compound  space group  case  method  remark  result
anatase titania  -  Co_{Ti} center, charge -2, spin 3/2, about C2 symmetry, nucleus: O with 2 Ti at 1.83 to 1.91 Å and 1 Co at 2.03 Å, 2.03 Å from the atom with the most spin, mean of 2 alike  r2SCAN on HSE06 geometries  in a test radical the isotropic part was over 25% off the all-electron value  isotropic ¹⁷O HFCC -16.7 MHz; anisotropic ¹⁷O hyperfine coupling constant b (A∥ = a + 2b) -2.00 MHz
m-zirconium oxide  -  Cl_{O}-Vac_{O} pair, charge +2, spin 1/2, on the O site with 3 Zr at a mean 2.09 Å and the O site with 3 Zr at a mean 2.09 Å, about C1 symmetry, nucleus: O with 4 Zr at 2.08 to 2.33 Å, 5.63 Å from the atom with the most spin  PBEsol on HSE06 geometries  -  isotropic ¹⁷O HFCC -8.14 MHz; anisotropic ¹⁷O hyperfine coupling constant b (A∥ = a + 2b) -1.23 MHz; e²qQ/h for ¹⁷O 0.84 MHz; atomic spin population (Voronoi partitioning) 0.009 electrons
α-quartz SiO2  P3221  S on O's site next to Zr on Si's site, charge -1, spin 1/2, about C1 symmetry, nucleus: O with 2 Si at 1.61 to 1.62 Å, 3.49 Å from the atom with the most spin  PBEsol on HSE06 geometries  -  isotropic ¹⁷O HFCC -18.6 MHz; anisotropic ¹⁷O hyperfine coupling constant b (A∥ = a + 2b) -0.62 MHz; e²qQ/h for ¹⁷O -5.21 MHz; atomic spin population (Voronoi partitioning) 0.028 electrons
monoclinic hafnium dioxide  -  Si_{Hf}-Zr_{Hf} pair, charge -1, spin 1/2, about C1 symmetry, nucleus: O with 3 Hf at 2.07 to 2.13 Å, 2.75 Å from the atom with the most spin  HSE06  -  isotropic ¹⁷O HFCC -46.5 MHz; anisotropic ¹⁷O hyperfine coupling constant b (A∥ = a + 2b) -4.83 MHz; e²qQ/h for ¹⁷O 0.91 MHz; EFG asymmetry parameter η 0.48; atomic spin population (Voronoi partitioning) 0.052 electrons; atomic s spin population ρs (PAW sphere) 0.005 electrons
HfZrO4  Pc  F on O's site next to Mg on Hf's site, polar orthorhombic phase, Hf and Zr in alternate (001) planes, charge 0, spin 1/2, on the O site with 1 Hf and 2 Zr at a mean 2.11 Å, about C1 symmetry, nucleus: O with 1 Mg at 2.10 Å, 1 Hf at 2.26 Å and 1 Zr at 2.27 Å, with the most spin  PBEsol on HSE06 geometries  this charge is never the stable one  isotropic ¹⁷O HFCC -24.4 MHz; anisotropic ¹⁷O hyperfine coupling constant b (A∥ = a + 2b) -91.2 MHz; e²qQ/h for ¹⁷O -9.76 MHz; atomic spin population (Voronoi partitioning) 0.621 electrons
tetragonal hafnium orthosilicate (HfSiO4)  No. 141  P_{Si}-Ti_{Hf} pair, charge -2, spin 1/2, about C1 symmetry, nucleus: O with 1 P at 1.57 Å, 1 Hf at 2.10 Å and 1 Ti at 2.55 Å, 2.55 Å from the atom with the most spin  PBEsol on HSE06 geometries  -  isotropic ¹⁷O HFCC -7.14 MHz; anisotropic ¹⁷O hyperfine coupling constant b (A∥ = a + 2b) -0.56 MHz; e²qQ/h for ¹⁷O -4.99 MHz; atomic spin population (Voronoi partitioning) 0.005 electrons
rutile stannic oxide  -  Au_{Sn} center, charge 0, spin 1/2, about C2h symmetry, nucleus: O with 2 Sn at 2.01 to 2.02 Å and 1 Au at 2.20 Å, 2.2 Å from the atom with the most spin, mean of 2 alike  PBEsol on HSE06 geometries  -  isotropic ¹⁷O HFCC -87.9 MHz; anisotropic ¹⁷O hyperfine coupling constant b (A∥ = a + 2b) -32.0 MHz; e²qQ/h for ¹⁷O 7.68 MHz; atomic spin population (Voronoi partitioning) 0.208 electrons
zircon (ZrSiO4)  -  Vac_{O}-Vac_{O} pair, charge -3, spin 1/2, about C1 symmetry, nucleus: O with 1 Si at 1.61 Å and 2 Zr at 2.18 to 2.42 Å, 3.73 Å from the atom with the most spin  HSE06  -  isotropic ¹⁷O HFCC -6.32 MHz; anisotropic ¹⁷O hyperfine coupling constant b (A∥ = a + 2b) -1.09 MHz; atomic spin population (Voronoi partitioning) 0.020 electrons; atomic s spin population ρs (PAW sphere) 0.001 electrons; p-orbital spin population in the atom's PAW sphere 0.003 electrons
corundum (aluminium oxide)  -  Zn_{Al}-Vac_{Al} pair, charge -2, spin 1, about C1 symmetry, nucleus: O with 3 Al at 1.82 to 2.01 Å and 1 Zn at 2.15 Å, 4.92 Å from the atom with the most spin  DD-PBE0 on HSE06 geometries  -  isotropic ¹⁷O HFCC -16.6 MHz; anisotropic ¹⁷O hyperfine coupling constant b (A∥ = a + 2b) -9.25 MHz; e²qQ/h for ¹⁷O 2.51 MHz; atomic spin population (Voronoi partitioning) 0.104 electrons
cubic yttrium(III) oxide  No. 206  Ca_{Y}-Ca_{Y} pair, charge -1, spin 1/2, on the Y site with 6 O at a mean 2.28 Å and the Y site with 6 O at a mean 2.28 Å, about C1 symmetry, nucleus: O with 3 Y at 2.24 to 2.27 Å and 1 Ca at 2.38 Å, 2.98 Å from the atom with the most spin  HSE06  this charge is never the stable one  isotropic ¹⁷O HFCC -5.08 MHz; anisotropic ¹⁷O hyperfine coupling constant b (A∥ = a + 2b) -6.44 MHz; e²qQ/h for ¹⁷O -1.51 MHz; EFG asymmetry parameter η 0.40; atomic spin population (Voronoi partitioning) 0.036 electrons; atomic s spin population ρs (PAW sphere) 0.001 electrons
wurtzite ZnO  P63mc  Ir on Zn's site, charge +2, spin 1/2, about Cs symmetry, nucleus: O with 4 Zn at 1.93 to 1.98 Å, 4.87 Å from the atom with the most spin, mean of 2 alike  PBEsol on HSE06 geometries  sensitive to the k-mesh  isotropic ¹⁷O HFCC -1.66 MHz; anisotropic ¹⁷O hyperfine coupling constant b (A∥ = a + 2b) -0.53 MHz; e²qQ/h for ¹⁷O -0.51 MHz; atomic spin population (Voronoi partitioning) 0.003 electrons
tetragonal germanium oxide  -  Rh_{Ge} center, charge 0, spin 1/2, about D2h symmetry, nucleus: O with 3 Ge at 1.87 to 1.92 Å, 3.46 Å from the atom with the most spin, mean of 4 alike  r2SCAN on HSE06 geometries  in a test radical the isotropic part was over 25% off the all-electron value  isotropic ¹⁷O HFCC 0.89 MHz; anisotropic ¹⁷O hyperfine coupling constant b (A∥ = a + 2b) 0.36 MHz
A-type lanthanum(III) oxide  -  Vac_{O}-H_{i} pair, charge -3, spin 1, on the O site with 4 La at a mean 2.39 Å, about C3v symmetry, nucleus: O with 4 La at 2.34 to 2.43 Å, 2.39 Å from the atom with the most spin, mean of 6 alike  DD-PBE0 on HSE06 geometries  not fully relaxed  isotropic ¹⁷O HFCC -1.26 MHz; anisotropic ¹⁷O hyperfine coupling constant b (A∥ = a + 2b) -0.90 MHz; e²qQ/h for ¹⁷O 0.64 MHz; atomic spin population (Voronoi partitioning) 0.046 electrons
MgO  Fm-3m  Sn on Mg's site, charge +1, spin 1/2, about Oh symmetry, nucleus: O with 5 Mg at 2.07 to 2.16 Å and 1 Sn at 2.18 Å, 2.18 Å from the atom with the most spin, mean of 6 alike  HSE06  this charge is never the stable one  isotropic ¹⁷O HFCC -118 MHz; anisotropic ¹⁷O hyperfine coupling constant b (A∥ = a + 2b) -14.3 MHz; e²qQ/h for ¹⁷O -1.63 MHz; EFG asymmetry parameter η 0.00; atomic spin population (Voronoi partitioning) 0.092 electrons; atomic s spin population ρs (PAW sphere) 0.013 electrons
monoclinic gallia  -  F_{O}-Li_{Ga} pair, charge +1, spin 1, on the Ga site with 4 O at a mean 1.84 Å and the O site with 3 Ga at a mean 1.91 Å, about Cs symmetry, nucleus: O with 2 Ga at 1.89 to 2.01 Å and 1 Li at 1.93 Å, with the most spin, mean of 2 alike  PBEsol on HSE06 geometries  -  isotropic ¹⁷O HFCC -16.5 MHz; anisotropic ¹⁷O hyperfine coupling constant b (A∥ = a + 2b) -47.6 MHz; e²qQ/h for ¹⁷O -7.86 MHz; atomic spin population (Voronoi partitioning) 0.627 electrons
bixbyite indium sesquioxide  No. 206  Ir_{In} center, charge +1, spin 1/2, on the In site with 6 O at a mean 2.18 Å, about Ci symmetry, nucleus: O with 1 Ir at 2.01 Å and 3 In at 2.21 to 2.29 Å, 2.01 Å from the atom with the most spin, mean of 2 alike  r2SCAN on HSE06 geometries  in a test radical the isotropic part was over 25% off the all-electron value  isotropic ¹⁷O HFCC -6.86 MHz; anisotropic ¹⁷O hyperfine coupling constant b (A∥ = a + 2b) -7.45 MHz